{"compound": "orthorhombic cesium copper trichloride", "space_group": "C2221, no. 20", "system": "(001) plane strained biaxially by +0.5%", "method": "PBEsol", "longest distance from Cl to its first shell of neighbours [Å]": 2.345, "strain normal to the (001) plane [%]": -0.291}